## tetragonal AgMgSr6 (100) (I4/mmm), film 8.6 angstroms in thickness
r²SCAN results
near-Fermi-level density of states (DOS, window half-width ≈ 0.2 eV): 1.191 states/eV per atom

## monoclinic InPd (100) (C2/m), film 12.2 angstroms in thickness
HISS results
near-Fermi-level density of states (DOS, window half-width ≈ 0.2 eV): 0.365 states/eV per atom

## hexagonal Al5CuY3 (P-62m)
PBEsol results
near-Fermi-level density of states (DOS, window half-width ≈ 0.2 eV): 0.418 states/eV per atom
G_VRH: 57.11 GPa
aggregate Young's modulus Y (VRH): 139.6 GPa
elastic stiffness coefficient c11: 142.4 GPa
elastic stiffness coefficient c12: 51.40 GPa
elastic stiffness coefficient c13: 57.66 GPa

## trigonal SnGa2Co2 (0001) (P-3m1), film 9.7 angstroms in thickness
LDA results
near-Fermi-level density of states (DOS, window half-width ≈ 0.2 eV): 0.750 states/eV per atom

## tetragonal Cu4ScY5 (110) (P4/mmm), film 9.7 angstroms in thickness
HSE06 results
near-Fermi-level density of states (DOS, window half-width ≈ 0.2 eV): 0.796 states/eV per atom

## NbW4Mo (P3m1), (11-20) surface, 4.5 Å film
HSE06 results
near-Fermi-level density of states (DOS, window half-width ≈ 0.2 eV): 0.839 states/eV per atom

## TaW4Mo4 (I4/mmm), (100) surface, 9.5 Å film
r²SCAN results
remark: doubtful
near-Fermi-level density of states (DOS, window half-width ≈ 0.2 eV): 0.756 states/eV per atom

## GaIn2Mg3Ca3, (10-10) thin film, film thickness ~14 Å, plane indexed on the ordered lattice
GAM results
remark: doubtful
near-Fermi-level density of states (DOS, window half-width ≈ 0.2 eV): 0.608 states/eV per atom

## Ta4Co5 (I4/mmm), (100) surface, 12.0 Å film
r²SCAN results
near-Fermi-level density of states (DOS, window half-width ≈ 0.2 eV): 0.918 states/eV per atom

## orthorhombic ScCa2O3 (001) (Immm), film 14.8 angstroms in thickness
r²SCAN results
near-Fermi-level density of states (DOS, window half-width ≈ 0.2 eV): 0.281 states/eV per atom

## tetragonal Ni5Co (110) (P4/mmm), film 3.5 angstroms in thickness
PBEsol results
near-Fermi-level density of states (DOS, window half-width ≈ 0.2 eV): 1.609 states/eV per atom
spin polarization near the Fermi level: -80.58 %
largest on-site spin moment: 1.889 μ_B

## In2SSeTe (Cm), sheet, 3 layers
HSE06+D3(BJ) results
near-Fermi-level density of states (DOS, window half-width ≈ 0.2 eV): 0.058 states/eV per atom